First-principles data

GW (G0W0 from LDA) run on wurtzite SiGe (space group P6₃mc) finished: theoretical energy band gap = 0.83 eV [lab value: Si0.5Ge0.5 (alloy, amorphous): optical gap = 1.43 eV (film, hydrogenated a-Si,Ge:H, about 50 at.% Ge, magnetron sputtered, Tauc plot)]